First-principles data

With detailed balance with unit sticking on optB88-vdW//rev-vdW-DF2, we obtain for adsorbed BH2OH on Mo(110) (remark: the same calculation in rev-vdW-DF2 missed its lab check on binding energies) a lg(k_des/s⁻¹) at T = 200 °C of -3.9, a lg(k_des/s⁻¹) at T = 300 °C of -0.2 and a lg(k_des/s⁻¹) at T = 400 °C of 2.4. With detailed balance with unit sticking on optB88-vdW//rev-vdW-DF2, we obtain for BH2OC(CH3)(CHC(CH3)(O))/Ru(10-15) (remark: the same calculation in rev-vdW-DF2 missed its lab check on binding energies) a lg(k_des/s⁻¹) at T = 200 °C of -12.7, a lg(k_des/s⁻¹) at T = 300 °C of -7.1 and a lg(k_des/s⁻¹) at T = 400 °C of -3.3.